Simulation summary

## Ni growth on the Ni(111) surface by thermal ALD with Ni(acac)2/HI/H2 cycles, doses: 10 Pa for 2 s then 100 Pa for 10 s then 100 Pa for 10 s, with 5 s purges, acac: acetylacetonate
a mean-field microkinetic model on optB88-vdW//rev-vdW-DF2 (worse than guessing on published processes) results
remark: this model missed its lab check; the model has no sink for the precursor's carbon, so any that stays limits growth; no growth of Ni, with solid C favoured; that may be false, as this functional puts deposition too far uphill
net Ni gain per ALD cycle at a substrate temperature of 100 °C: 0.0052 atoms/nm²

## plasma-free ALD of NiSi on Ni/Si-terminated NiSi(111) using Ni(EtCp)₂ followed by SiH2Cl2, doses: 10 Pa for 2 s then 100 Pa for 10 s, with 5 s purges
a mean-field microkinetic model on optB88-vdW//rev-vdW-DF2 (worse than guessing on published processes) results
remark: this model missed its lab check; growth from the precursor alone may be false; the model has no sink for the precursor's carbon, so any that stays limits growth; no growth of NiSi; that may be false, as this functional puts deposition too far uphill
net Ni gain per ALD cycle at a substrate temperature of 100 °C: 0.0098 atoms/nm²
net Si gain per ALD cycle at a substrate temperature of 100 °C: 0.00 atoms/nm²